[r2SCAN+SOC] BaCaAuGa (R3m), on the lattice of BaCaIrGa (remark: doubtful): Fermi velocity averaged over the Fermi surface = 2.974 10⁵ m/s
[optB88-vdW] TiMg (P4/nmm) (remark: doubtful): Fermi velocity averaged over the Fermi surface = 2.969 10⁵ m/s
[AM05] VAgGa2 (P4/mmm) (remark: doubtful): Fermi velocity averaged over the Fermi surface = 4.041 10⁵ m/s
[r2SCAN+rVV10] TaPd (P4/nmm), -1.5% biaxial strain in the (001) plane (remark: doubtful): Fermi velocity averaged over the Fermi surface = 4.858 10⁵ m/s
[LDA] ordered Hf₀.₅Ti₀.₅Ru (Fm3̄m), (001) biaxial strain, ε = +1.2% (remark: doubtful): Fermi velocity averaged over the Fermi surface = 4.323 10⁵ m/s
[r2SCAN-L] Hf2ZrRh (P4/mmm) (remark: doubtful): Fermi velocity averaged over the Fermi surface = 2.995 10⁵ m/s
[PBEsol] BaMg (Fd3̄m) (remark: doubtful): Fermi velocity averaged over the Fermi surface = 3.552 10⁵ m/s
[vdW-DF] ordered ScTe₀.₅S₀.₅ (R3m): Fermi velocity averaged over the Fermi surface = 2.480 10⁵ m/s